First-principles data

Y<sub>3</sub>MnAl<sub>3</sub>Ge<sub>2</sub> (yttrium manganese aluminum germanide) in P-62m / MACE-MPA-0 (machine-learned potential) / Hill-averaged shear modulus G<sub>H</sub>: 51.01 GPa / VRH Young's modulus: 124.2 GPa / elastic tensor component C<sub>11</sub>: 116.6 GPa / elastic tensor component C<sub>12</sub>: 35.25 GPa / elastic tensor component C<sub>13</sub>: 52.29 GPa / elastic tensor component C<sub>33</sub>: 161.0 GPa
SrMgSc2Au4 in R-3m, Ti substituting for Sc, 1 in 8 / HSE06 / ΔE<sub>sub</sub>: 1.2 eV
MgCdS2 in Pna21, (010) surface, 8.1 Å film / HSE12 / ionization energy: 7.3 eV
Ge<sub>8</sub>S<sub>3</sub>Se<sub>3</sub>Te<sub>2</sub> in Cm / r2SCAN+rVV10 / effective mass of electrons: 0.25 m_0